| Compound | Space group | Case | Theory | Remark | Result |
|---|---|---|---|---|---|
| DyIr2Si2 | I4/mmm | (100) surface, 8.1 Å film | PET-OMat-S (machine-learned potential) | - | surface formation energy 1.98 J m-2 |
| (010) Rh<sub>5</sub>RuY<sub>6</sub> surface | Cmmm | thickness t = 7.2 Å | r2SCAN+SOC | - | electron work function 3.79 eV |
| Ca3Pd2As4 | C2/m | neutral Ca vacancy (site 1 of 2), 36-atom cell, from the pure elements | PET-OMAD-S (machine-learned potential) | - | ΔE<sub>f</sub> 3.43 eV |
| ZrF4 | Ccce | sheet, 2 layers | r2SCAN+D3(BJ) | - | electron affinity χ 4.05 eV |
| selenium disulfide | P1 | point defect I<sub>S</sub> (site 1 of 4), x_I = 6.25% | HSE06+D3(BJ) | - | calculated maximum gap around the Fermi energy 1.406 eV; calculated energy of the lowest unoccupied state relative to the highest occupied state 1.406 eV; total spin magnetic moment of the cell 1 Bohr magnetons; largest on-site spin moment 0.340 Bohr magnetons |
| LaNiSi2 | R-3m | - | r2SCAN | - | ΔH<sub>f</sub> -0.80 eV atom⁻¹ |
| PdNi | P3m1 | (11-20) surface, 4.0 Å film | HSE06 | doubtful: the run may have ended in a false, metastable or unconverged electronic or spin state | density of states within about 0.2 eV of the Fermi energy 0.120 states/eV per atom; spin polarisation in the vicinity of the Fermi level 43.62 %; largest on-site spin moment 1.213 Bohr magnetons |
| Ag2Cu3NiSn2 | Pm | neutral Ag vacancy (next to 2 Ag, 4 Cu, 2 Ni and 4 Sn), 32-atom cell, from the pure elements | r2SCAN | - | ΔE<sub>f</sub> 0.22 eV |
| (100) NaORb surface | P4/nmm | thickness t = 6.1 Å | PBEsol | - | electron affinity χ 1.54 eV |
| (10-11) Pd<sub>2</sub>SbSn<sub>4</sub> surface | R-3m | thickness t = 7.7 Å | HSE06 | doubtful: it includes the strain energy of another functional's geometry | surface formation energy 0.49 J m-2 |
| AlLu<sub>2</sub>O<sub>6</sub>Sc | C2/m | point defect Y<sub>Sc</sub>, 1 of 4 replaced | PBEsol | - | substitution energy E<sub>sub</sub> 1.02 eV |
| IrPdNi2Si2 | P4mm | Al substituting for Si (next to 1 Ir, 4 Ni and 4 Pd), 1 in 8 | HSE06 | - | density of states within about 0.4 eV of the Fermi energy 0.300 states/eV per atom |
| Au<sub>6</sub>GaMg<sub>5</sub> | C2/m | neutral point defect Ga<sub>Mg</sub> (next to 8 Au, 2 Ga and 4 Mg), supercell of 24 atoms | PBEsol+SOC | doubtful | density of states within about 0.4 eV of the Fermi energy 0.323 states/eV per atom |
| (10-11) HNi<sub>2</sub> surface | P-3m1 | thickness t = 9.6 Å | HSE06 | - | density of states within about 0.2 eV of the Fermi energy 0.152 states/eV per atom; spin polarisation in the vicinity of the Fermi level -12.90 %; largest on-site spin moment 0.989 Bohr magnetons |
| C<sub>3</sub>Hf<sub>2</sub>Mo<sub>2</sub>Si | P3m1 | point defect P<sub>C</sub> (site 1 of 6), x_P = 16.7% | PBEsol | - | density of states within about 0.4 eV of the Fermi energy 0.435 states/eV per atom |
| (110) Al<sub>4</sub>Ni<sub>5</sub>Zr surface | P4/mmm | thickness t = 8.2 Å | HISS | doubtful: it includes the strain energy of another functional's geometry | surface formation energy 1.74 J m-2 |